formula; symmetry; system; functional; result
(111)-oriented rock salt DySb surface; -; top layer half a layer of Sb, then Dy; r2SCAN+rVV10; displacement of surface antimony atoms away from the middle of the slab -0.02 Å
Sr5Sb3F; I4/mcm; (112) surface, ending in half a plane of Sr2F2 over Sr; r2SCAN+rVV10; "displacement of surface strontium atoms away from the middle of the slab -0.35 Å; displacement of surface fluorine atoms away from the middle of the slab -0.22 Å"
(20-1)-oriented BiTeSe surface; C2/m; top layer Se, then Te; r2SCAN+rVV10; displacement of surface selenium atoms away from the middle of the slab 0.07 Å
(10-10)-oriented Nd2TeS2 surface; P-3m1; top layer half a layer of Te, then NdS; r2SCAN+rVV10; displacement of surface tellurium atoms away from the middle of the slab -0.08 Å
delta-AuSn; P63/mmc; (0001) surface, ending in half a plane of Sn over Au; r²SCAN; displacement of surface tin atoms away from the middle of the slab 0.03 Å
(100)-oriented YZr2F11 surface; Ibam; top layer F (out of ZrF), then 2 F, Zr (out of ZrF) and 2 F; r²SCAN; displacement of surface fluorine atoms away from the middle of the slab 0.33 Å
ZrSnS3; Pnma; (001) surface, ending in S over Sn; r2SCAN+rVV10; displacement of surface sulfur atoms away from the middle of the slab 0.02 Å
(001)-oriented Os4Al13 surface; C2/m; top layer half a layer of Al, then Al and Al; r²SCAN; displacement of surface aluminum atoms away from the middle of the slab -0.07 Å
(100)-oriented pyrite-type SiP2 surface; Pa-3; top layer P, then Si; r²SCAN; displacement of surface phosphorus atoms away from the middle of the slab 0.14 Å
(10-1)-oriented double perovskite Sr2CaWO6 surface; P21/c; top layer O, then O and O; r²SCAN; displacement of surface oxygen atoms away from the middle of the slab -0.32 Å
(110)-oriented ErCu4Al8 surface; I4/mmm; top layer half a layer of ErCu2, then 2 Al; r²SCAN; "displacement of surface copper atoms away from the middle of the slab -0.31 Å; displacement of surface erbium atoms away from the middle of the slab -0.22 Å"
(10-10)-oriented Zr6MnSe2 surface; P-62m; top layer Zr, then Se, Zr and Zr2Mn; r²SCAN; displacement of surface zirconium atoms away from the middle of the slab -0.32 Å